Simulation summary

formula  space group  case  theory  substitution energy [eV]
ordered Mg₀.₆₂₅Zn₀.₃₇₅O  I4/mmm, #139  Cu replacing Mg (site 2 of 2), 1 of 10 replaced  HSE06  4.54